According to r²SCAN, Mg₅NiAg₂ [#55] has a Vzz(Ni) of 0.87 ×10²¹ V/m², an EFG asymmetry parameter η at the Ni site of 0.36, an abs(CQ) for Ni of 3.42 MHz, a highest ν_NQR(Ni) of 1.75 MHz, a Vzz(Ag) of 3.31 ×10²¹ V/m² and an EFG asymmetry parameter η at the Ag site of 0.21.
At the r²SCAN level, SrCaGaSn [#38] shows a Vzz(Sn) of 7.35 ×10²¹ V/m² and an EFG asymmetry parameter η at the Sn site of 0.59.
At the r2SCAN+rVV10 level, C₆H₂₄F₆N₂O₂Sn [#12] shows a Vzz(N) of -3.23 ×10²¹ V/m², an EFG asymmetry parameter η at the N site of 0.07, an abs(CQ) for N of 1.60 MHz, a highest ν_NQR(N) of 1.22 MHz, a Vzz(Sn) of -3.12 ×10²¹ V/m² and an EFG asymmetry parameter η at the Sn site of 0.05.
According to r²SCAN, LaMg₈Cu₄ [#139] has a Vzz(La) of 5.74 ×10²¹ V/m², an EFG asymmetry parameter η at the La site of 0.00, an abs(CQ) for La of 28.6 MHz, a highest ν_NQR(La) of 6.13 MHz, a Vzz(Cu) of -2.29 ×10²¹ V/m² and an EFG asymmetry parameter η at the Cu site of 0.54.
At the r2SCAN+U level, FrNiFeF₆ [#74] shows a Vzz(Fr) of 2.78 ×10²¹ V/m², an EFG asymmetry parameter η at the Fr site of 0.25, a Vzz(Ni) of -3.54 ×10²¹ V/m², an EFG asymmetry parameter η at the Ni site of 0.00, an abs(CQ) for Ni of 13.8 MHz and a highest ν_NQR(Ni) of 6.92 MHz.
At the r2SCAN+U level, Sr₃YCrO₆ [#167] shows a Vzz(Cr) of -0.31 ×10²¹ V/m², an EFG asymmetry parameter η at the Cr site of 0.00, an abs(CQ) for Cr of 1.14 MHz, a highest ν_NQR(Cr) of 0.569 MHz, a Vzz(O) of 3.32 ×10²¹ V/m² and an EFG asymmetry parameter η at the O site of 0.41.
According to r²SCAN, SrMg₂(AsO₄)₂ [#2] has a Vzz(Sr) of 7.32 ×10²¹ V/m², an EFG asymmetry parameter η at the Sr site of 0.75, an abs(CQ) for Sr of 54.0 MHz and a highest ν_NQR(Sr) of 8.57 MHz.
At the r²SCAN level, BaMg₃Pt [#221] shows a Vzz(Ba) of 0.00 ×10²¹ V/m², a Vzz(Mg) of -3.87 ×10²¹ V/m², an EFG asymmetry parameter η at the Mg site of 0.00, an abs(CQ) for Mg of 18.6 MHz, a highest ν_NQR(Mg) of 5.59 MHz and a Vzz(Pt) of 0.00 ×10²¹ V/m².
At the r²SCAN level, CaLa₂Ru [#160] shows a Vzz(Ca) of 1.30 ×10²¹ V/m², an EFG asymmetry parameter η at the Ca site of 0.00, an abs(CQ) for Ca of 1.29 MHz, a highest ν_NQR(Ca) of 0.275 MHz, a Vzz(Ru) of -2.46 ×10²¹ V/m² and an EFG asymmetry parameter η at the Ru site of 0.00.
At the r2SCAN+U level, La2NiGaO6 [P21/c] shows a Vzz(La) of -9.62 ×10²¹ V/m², an EFG asymmetry parameter η at the La site of 0.27, an abs(CQ) for La of 47.9 MHz, a highest ν_NQR(La) of 10.2 MHz, a Vzz(Ni) of -3.89 ×10²¹ V/m² and an EFG asymmetry parameter η at the Ni site of 0.03.
According to r²SCAN, Cu₂Ge [#62] has a Vzz(Ge) of -7.78 ×10²¹ V/m², an EFG asymmetry parameter η at the Ge site of 0.71, an abs(CQ) for Ge of 36.9 MHz and a highest ν_NQR(Ge) of 5.89 MHz.
At the r²SCAN level, Y2CoIrB2N2 [P-4m2] shows a Vzz(Y) of -7.04 ×10²¹ V/m², an EFG asymmetry parameter η at the Y site of 0.11, a Vzz(Co) of 5.31 ×10²¹ V/m², an EFG asymmetry parameter η at the Co site of 0.00, an abs(CQ) for Co of 53.9 MHz and a highest ν_NQR(Co) of 11.6 MHz.
According to r²SCAN, Hf₃SiN [#63] has a Vzz(Si) of -0.50 ×10²¹ V/m², an EFG asymmetry parameter η at the Si site of 0.71, a Vzz(N) of -1.59 ×10²¹ V/m², an EFG asymmetry parameter η at the N site of 0.85, an abs(CQ) for N of 0.787 MHz and a highest ν_NQR(N) of 0.758 MHz.
According to r2SCAN+rVV10, C₈H₁₀Br₃Cu₂NO₂ [#2] has a Vzz(N) of -1.56 ×10²¹ V/m², an EFG asymmetry parameter η at the N site of 0.03, an abs(CQ) for N of 0.772 MHz and a highest ν_NQR(N) of 0.585 MHz.
At the r²SCAN level, HoWO₄Cl [#12] shows a Vzz(W) of 18.3 ×10²¹ V/m², an EFG asymmetry parameter η at the W site of 0.20, a Vzz(Cl) of 3.94 ×10²¹ V/m², an EFG asymmetry parameter η at the Cl site of 0.43, an abs(CQ) for Cl of 7.79 MHz and a highest ν_NQR(Cl) of 4.01 MHz.
At the r2SCAN+rVV10 level, Bi₂Po₂S [#166] shows a Vzz(Bi) of -0.92 ×10²¹ V/m², an EFG asymmetry parameter η at the Bi site of 0.00, an abs(CQ) for Bi of 9.38 MHz, a highest ν_NQR(Bi) of 1.56 MHz, a Vzz(Po) of 8.17 ×10²¹ V/m² and an EFG asymmetry parameter η at the Po site of 0.00.